Simulation summary

Ca2AgIn8 (P4/mmm)
functional: r²SCAN
density of electronic states g(E) within roughly 0.4 eV on either side of the Fermi level: 0.412 states/eV per atom

tetragonal Sc₅CSe₄ (I4/m, no. 87), P_{Se} defect, 1-in-12 replacement
functional: HSE06
density of electronic states g(E) within roughly 0.4 eV on either side of the Fermi level: 0.350 states/eV per atom

monoclinic YGa₃ (C2/m, no. 12), neutral Heᵢ defect, calculated in a cell of 36 atoms
functional: N12
density of electronic states g(E) within roughly 0.4 eV on either side of the Fermi level: 0.325 states/eV per atom

W3Mo2GeSi9 (Fmm2), neutral W vacancy (next to 10 Si), 45-atom cell
functional: r²SCAN
density of electronic states g(E) within roughly 0.4 eV on either side of the Fermi level: 0.123 states/eV per atom